First-principles data

1. In2AgP (space group Cmcm): DFT (PBEsol) energy of formation 0.11 eV per atom
2. As3Ga5In3Sb5 (space group No. 25): vdW-DF2 energy of formation -0.18 eV per atom
3. Cd8NbTi (space group No. 83): DFT (r2SCAN) (remark: doubtful) energy of formation 0.18 eV per atom
4. Cs2K3AuO2Te (space group P-4m2): hybrid DFT (HSE06) energy of formation -1.03 eV per atom
5. GeO4Zn3 (space group No. 1): DFT (PBEsol) energy of formation -1.30 eV per atom
6. CoLa2Ni4Si3 (space group No. 115): DFT (PBEsol) energy of formation -0.64 eV per atom
7. Co2Fe3Mn2 (space group No. 8): PET-OMat-S (machine-learned potential) energy of formation 0.06 eV per atom
8. CoFeSi (space group No. 194): WC (remark: doubtful: it includes the strain energy of another functional's geometry) energy of formation -0.41 eV per atom
9. Y6C2N (space group C2/m): N12 (remark: doubtful: it includes the strain energy of another functional's geometry) energy of formation -0.48 eV per atom
10. Ga6AlPSb6 (space group Imm2): DFT-LDA (remark: doubtful: it includes the strain energy of another functional's geometry) energy of formation -0.18 eV per atom
11. Hg2SSn2Te3 (space group No. 47): MACE-MPA-0 (machine-learned potential) energy of formation -0.20 eV per atom
12. Al2Sr2Te5 (space group No. 164): r²SCAN+D3(BJ) energy of formation -1.09 eV per atom
13. Ga2HfZn (space group No. 123): DFT (PBEsol) energy of formation -0.43 eV per atom
14. Fe2Mn2Ni5Pt4 (space group No. 8): PET-OMat-S (machine-learned potential) energy of formation -0.17 eV per atom
15. CHfN2V3 (space group No. 44): mBEEF (remark: doubtful: it includes the strain energy of another functional's geometry) energy of formation -0.92 eV per atom
16. K3NbSe2Te2 (space group No. 42): PET-OMat-S (machine-learned potential) energy of formation -0.96 eV per atom